crystal	space group	system	theory	remark	result
Br<sub>6</sub>CdMn<sub>2</sub>	-	2D slab	LDA	-	largest spin moment on one atom 4.779 μB
N<sub>5</sub>Nb<sub>4</sub>	I4/m	(100) facet, 13.7 Å film	PBEsol	-	surface energy 2.08 J/m²
AuBaO<sub>2</sub>	R-3m	-	PBEsol	-	bulk modulus 49 GPa
CoIn<sub>4</sub>NiSc<sub>6</sub>	I4/mmm	-	optB88-vdW	doubtful: a missing or small moment may come from starting with too little spin, or none	net magnetic moment 0.00 μB per atom
Pd2NiTe6	P-31m	(10-10) surface, 11.9 Å film	r2SCAN+rVV10	-	work function 4.78 eV
KNbO<sub>4</sub>Rb<sub>2</sub>	I-42m	neutral H in an interstitial position (H<sub>i</sub>), 32-atom cell	HLE17	doubtful	net spin moment of the cell 1 μB
Hf<sub>3</sub>P	I-4	(110) facet, 15.0 Å film	PBEsol	-	theoretical band gap 0.00 eV
Ag<sub>3</sub>Ba<sub>2</sub>CuO<sub>4</sub>	C2/m	-	PBEsol	-	formation energy -1.19 eV per atom
CuAl<sub>2</sub>O<sub>4</sub> (copper aluminate)	Fd-3m	substitutional W impurity at the Al site (W<sub>Al</sub>), 1 in 16	PBEsol	-	density of states within about 0.4 eV of the Fermi level 0.450 states/eV per atom; spin polarisation near the Fermi level -65.35 %; net spin moment of the cell 5 μB; largest spin moment on one atom 0.505 μB
Ir<sub>3</sub>Ni	I4/mmm	(100) facet, 9.4 Å film	HSE06	-	density of states within about 0.2 eV of the Fermi level 0.869 states/eV per atom
InOY<sub>3</sub>	Pm-3m	substitutional Cd impurity at the In site (Cd<sub>In</sub>), 1 in 8	r2SCAN	-	substitution energy 0.40 eV
GaIn<sub>5</sub>P<sub>6</sub>	Cm	neutral vacancy on the P sublattice (V<sub>P</sub>) (site 4 of 6), 36-atom cell, from the pure elements	PBEsol	doubtful: it relaxed to a cell whose proportions differ from the given one's by over 8%	formation energy 2.69 eV
C<sub>3</sub>Nb<sub>2</sub>Y<sub>2</sub>	C2/m	(110) facet, 9.7 Å film	HISS+SOC	-	work function 2.33 eV
Cl<sub>6</sub>Fr<sub>2</sub>Ni	Fm-3m	(110) facet, 10.9 Å film	PBEsol	-	ionization potential 6.60 eV
Mg2RhSi	P63/mmc	-	r2SCAN+SOC	-	theoretical band gap 0.00 eV
Ga<sub>2</sub>O<sub>7</sub>Si<sub>2</sub>	P2<sub>1</sub>/c	(010) facet, 14.1 Å film	LDA	-	electron affinity 5.34 eV
HfNb2Sn	P21/m	(100) surface, 8.5 Å film	r2SCAN	-	theoretical band gap 0.00 eV
L12 Pt3In	Pm-3m	Cd substituting for Pt, 1 in 24	r2SCAN	-	density of states within about 0.4 eV of the Fermi level 0.598 states/eV per atom
HgMgSe<sub>2</sub>Te<sub>2</sub>Zn<sub>2</sub>	P1	-	PBEsol	-	transverse speed of sound in a polycrystal 1.796 km/s; elastic Debye temperature 198.5 K
AsGaIn<sub>2</sub>P<sub>2</sub>	Cm	(010) facet, 4.1 Å film	HSE03	-	theoretical smallest direct gap 2.318 eV
AgAu<sub>12</sub>In<sub>3</sub>	Amm2	neutral vacancy on the Au sublattice (V<sub>Au</sub>) (site 2 of 6), 32-atom cell, from the pure elements	r2SCAN	-	formation energy 0.34 eV
GaMnRh<sub>6</sub>	Pmmm	substitutional Si impurity at the Ga site (Si<sub>Ga</sub>), 1 in 4	r2SCAN	-	density of states within about 0.4 eV of the Fermi level 0.912 states/eV per atom; net spin moment of the cell 0.001 μB; largest spin moment on one atom 3.523 μB
B<sub>2</sub>F<sub>2</sub>O<sub>3</sub>Sn	P31m	2D slab, 3 layers	rVV10	-	cleavage energy 2.71 J/m²
A15 Nb<sub>3</sub>Pt	-	substitutional Gd impurity at the Nb site (Gd<sub>Nb</sub>), 1 in 24	SevenNet-l3i5 (machine-learned potential)	-	substitution energy 0.88 eV
AsClSe	-	neutral vacancy on the Cl sublattice (V<sub>Cl</sub>) in a sheet, 36-atom cell	PBEsol	doubtful	ionization potential 5.17 eV
FeAlGe	P4/nmm	(001) surface, 5.5 Å film	r2SCAN	-	surface energy 1.49 J/m²
Hf2CrRh	P4/mmm	(110) surface, 4.5 Å film	PBEsol+DMFT	-	largest lasting moment of a d shell in the paramagnet 2.965 μB; largest instantaneous moment of a d shell 3.361 μB
Al<sub>2</sub>BaGe<sub>2</sub>La	P-3m1	-	PBEsol	-	density of states within about 0.4 eV of the Fermi level 0.459 states/eV per atom
SSc<sub>6</sub>Se<sub>7</sub>Y	Pmm2	far pair	HISS	doubtful: it includes the strain energy of another functional's geometry	interaction energy of the pair (negative for attraction) 0.391 eV
CN<sub>4</sub>V<sub>2</sub>W<sub>3</sub>	P3m1	neutral vacancy on the N sublattice (v<sub>N</sub>) (site 4 of 4), 40-atom cell, from the pure elements	PBEsol	-	formation energy 1.97 eV
CHfN<sub>2</sub>Nb<sub>2</sub>	I4mm	(110) facet, 8.9 Å film	rev-vdW-DF2	doubtful: it includes the strain energy of another functional's geometry	surface energy 1.90 J/m²
La<sub>2</sub>MgO<sub>4</sub>	Cmce	-	v2-sregTM	-	theoretical smallest direct gap 3.363 eV